Compound  Symmetry  Theory  Average distance from Na to its 4 nearest neighbors [Å]
NaLiCdSiO₄  Pmm2  PBEsol  2.264
Na₃AgGe₂S₆  P1  r2SCAN  2.785